We ran r²SCAN on HfPd12In3 in P4/mmm and found that its shear modulus μ is 51.8 GPa, its Young's modulus is 141 GPa, its Poisson's coefficient ν is 0.36, its crystal density is 11.7 g/cc, its bulk modulus is 166 GPa and its AU is 1.6.

We ran r2SCAN+rVV10 on Cs2MoO2S2 in P21/c and found that its shear modulus μ is 9.3 GPa, its Young's modulus is 23.9 GPa, its Poisson's coefficient ν is 0.28, its crystal density is 3.85 g/cc, its bulk modulus is 17.6 GPa and its AU is 0.63.

When ScPd5Pt6 in Immm is calculated with r²SCAN, the shear modulus μ is 69.5 GPa, the Young's modulus is 188 GPa, the Poisson's coefficient ν is 0.35, the crystal density is 15.8 g/cc, the bulk modulus is 215 GPa and the AU is 0.77.

When HfTi3Bi in C2/m is calculated with r²SCAN, the shear modulus μ is 50.1 GPa, the Young's modulus is 128 GPa, the Poisson's coefficient ν is 0.28, the crystal density is 8.73 g/cc, the bulk modulus is 97.6 GPa and the AU is 1.2.